Simulation summary

Sc4YN5 (C2/m); SevenNet-l3i5+D3(BJ) (machine-learned potential) (remark: without LO-TO splitting); highest Γ-point phonon frequency: 621 1/cm
ordered InP0.5As0.5 (P-4m2), +0.75% uniaxial strain parallel to [001]; PET-OMat-S (machine-learned potential) (remark: without LO-TO splitting); highest Γ-point phonon frequency: 281 1/cm